HSE predicts that N_O near the a-Al2O3/a-In3GaZn2O8 interface (6.9 Å into the amorphous In3GaZn2O8 from interface 1, at a site bonded to 1 Ga + 1 In + 2 Zn) (remark: one site in one model; a metastable level; this method missed its lab check; includes rebonding) has a vertical charge transition level above the VBM of amorphous In3GaZn2O8 (charge 0 → -1) of 2.27 eV, an E_rel (q: 0 → -1, after the vertical transition) of 1.25 eV, a vertical charge transition level above the VBM of amorphous In3GaZn2O8 (charge -1 → 0) of 0.04 eV, an E_rel (q: -1 → 0, after the vertical transition) of 0.98 eV and a configuration coordinate displacement ΔQ for the 0/-1 transition of 5.1 amu^½ Å.